vanadium rhodium carbide V<sub>2</sub>RhC in R3m, #160, (11-20)-oriented surface, slab thickness = 7.1 Å
functional: r²SCAN
E<sub>surf</sub>: 2.97 J/m2

inverse Heusler Fe<sub>2</sub>CoSi(110) slab, slab thickness = 7.8 Å
functional: r²SCAN
remark: doubtful
density of electronic states g(E) within roughly 0.2 eV on either side of the Fermi level: 0.525 states/eV per atom
DOS spin polarization near E<sub>F</sub>: -38.52 %

BaPt<sub>2</sub>Zn<sub>4</sub> intermetallic in P4<sub>2</sub>/mnm, #136, (100)-oriented surface, slab thickness = 11.8 Å
functional: r²SCAN
work function: 3.83 eV

Ru<sub>2</sub>PN<sub>3</sub> in Pm, #6
functional: r²SCAN
remark: doubtful
E<sub>f</sub>: 0.08 eV/atom

W<sub>4</sub>STe<sub>7</sub> in Pm, #6
functional: HSE12
calculated widest band gap in the vicinity of the Fermi level: 1.168 eV
calculated gap between the highest occupied and lowest unoccupied levels: 1.168 eV

Au3Sb2 in P21/c, neutral Sb-on-Au antisite (4-fold site), 30-atom cell
functional: PBEsol
avg. 1NN radial relaxation around the defect (+ outward, − inward): 0.154 angstrom
largest host-atom relaxation distance: 1.035 angstrom

YPd<sub>2</sub>Al intermetallic in P6<sub>3</sub>/mmc, #194, neutral aluminum antisite on the yttrium site, 32-atom supercell
functional: HSE12s
density of electronic states g(E) within roughly 0.4 eV on either side of the Fermi level: 0.446 states/eV per atom

InGa<sub>2</sub>PAs<sub>2</sub> in Cm, #8, neutral phosphorus antisite on the arsenic site (next to 3 Ga and 1 In), 36-site supercell, all Δμ = 0 relative to the elemental phases
functional: PBEsol
ΔE<sub>f</sub>: -0.10 eV